We ran DFT (r2SCAN) on Sr4In2Ga (R-3m) and found that its unit-cell edge length a is 5.662 angstrom, its length of lattice vector c is 27.98 angstrom, its volumetric mass density is 4.168 g/cm3, its mean distance to the closest neighbouring atom is 3.420 angstrom and its minimum nearest-neighbour distance is 3.411 angstrom.
When the ZrAuGa(110) surface (Pnma) (slab thickness = 5.2 Å) is calculated with DFT (r2SCAN), the mean density of states in a window of roughly ±0.2 eV centred on EF is 0.526 states/eV per atom.
We ran r2SCAN+rVV10 on an Al atom occupying a Mn lattice site (site 2 of 2) in MnBi2S4 (P-1) (site fraction 1/4) (remark: not the ground state; doubtful: the moment doesn't fit the electron count, so bands are partly filled on this k-mesh) and found that its net spin magnetisation per cell is 14.77 μB and its largest single-site spin moment (m_max) is 4.451 μB.
When Ca2Ag7AuP4 (Pm) is calculated with DFT-PBEsol, the enthalpy of formation is -0.33 eV per atom.
When a neutral vacancy on the vanadium sublattice (5-fold site) in VNbO4 (Cm) (36-atom host supercell, chemical potentials taken from the elemental phases) is calculated with hybrid DFT (HSE06) (remark: doubtful: it includes the strain energy of another functional's geometry), the energy of formation is 3.53 eV.
When a neutral H interstitial in Pb3Sn2HgTe6 (Pm) (24-atom cell, from the pure elements) is calculated with hybrid DFT (HSE06) (remark: doubtful: it includes the strain energy of another functional's geometry), the energy of formation is 1.40 eV.
We ran BLYP on a neutral vacancy on the Pt sublattice (site 2 of 4) in Ta2Pt9Al (P4/mmm) (24-atom host supercell, chemical potentials taken from the elemental phases) (remark: doubtful: it includes the strain energy of another functional's geometry) and found that its energy of formation is 0.30 eV.
We ran DFT-PBEsol on a Pb atom occupying a Sn lattice site (5-fold site) in Ba2Pd4Sn3Bi (C222) (site fraction 1/9) and found that its mean density of states in a window of roughly ±0.4 eV centred on EF is 0.526 states/eV per atom.
We ran r2SCAN-L on the delafossite CuAlO2(11-20) surface (R-3m) (slab thickness = 7.1 Å) and found that its theoretical VBM–CBM gap is 1.72 eV.
When the WCr3(110) surface (Fm-3m) (slab thickness = 10.3 Å) is calculated with hybrid DFT (HSE06) (remark: doubtful: it includes the strain energy of another functional's geometry), the surface energy γ is 3.74 J m⁻².
When neutral Se on the Te site (site 4 of 4) in TaWSe2Te2 (P3m1) (cell size N_atoms = 36) is calculated with DFT (r2SCAN), the mean density of states in a window of roughly ±0.4 eV centred on EF is 0.392 states/eV per atom.
We ran optPBE-vdW on La3Ag3Ga6Al2In (F222) and found that its theoretical VBM–CBM gap is 0.00 eV.
When the TaNb2Ru5(100) surface (Pbam) (slab thickness = 13.5 Å) is calculated with DFT (r2SCAN), the vacuum work function is 4.15 eV.
When ordered Si0.25Ge0.75C (Cm) is calculated with DFT (r2SCAN), the V/N is 11.5 Å^3/atom.
We ran RS-DDH on a neutral vacancy on the S sublattice (site 3 of 3) in K2Sn2S5 (C2/c) (cell size N_atoms = 36) and found that its theoretical max. energy gap near EF is 2.510 eV and its theoretical HOMO-LUMO gap is 2.510 eV. Experimentally, undoped K2Sn2S5 (monoclinic, C2/c) has a band gap of 2.36 eV.
We ran r2SCAN+rVV10+SOC on Tl2TiCl2Br4 (C2/m) and found that its me* is 1.81 m0.